First-principles data

Calculations on a regular Si-O bond near the interface of amorphous SiO2 on amorphous InGaZnO4 (model 2) (2.1 Å into the amorphous SiO2 from interface 1, total charge 0, reaction: Si-O + a free H atom → Si• + H-O) with r2SCAN+rVV10 (remark: one path at one site in one model; an end point may not be fully relaxed; the path dips below its end; not checked against measurements) yield an energy of the final state relative to the neutral site alone and a free H atom of 0.29 eV.
Calculations on an O vacancy near the interface of m-HfO$_{2}$(001) on a-SiO$_{2}$ (2.2 Å into the amorphous SiO2 from interface 1, total charge 0, reaction: among the atoms of Si-Si + a free H atom, a step that breaks Si-Si and Si-O and forms Si-H) with RPBE (remark: one path at one site in one model; not checked against measurements) yield an energy of the final state relative to the neutral site alone and a free H atom of -1.09 eV.
Calculations on an O vacancy near the interface of Si4O5N2 on Si(001) (4.7 Å into the amorphous Si4O5N2 from interface 1, total charge 0, reaction: among the atoms of Si-Si + a free H atom, a step that forms Si-H) with r2SCAN+rVV10 (remark: one path at one site in one model; not checked against measurements) yield an energy of the final state relative to the neutral site alone and a free H atom of -3.16 eV.
With LC-ωPBE, we obtain for regular Si-O bond near the a-La$_{2}$O$_{3}$/a-SiO$_{2}$ interface (2.7 Å into the amorphous SiO2 from interface 1, total charge 0, reaction: Si-O + a free H atom → Si• + H-O) (remark: one path at one site in one model; an end point may not be fully relaxed; may include a change elsewhere in the stack; the path dips below its end; not checked against measurements) an energy of the final state relative to the neutral site alone and a free H atom of 0.09 eV.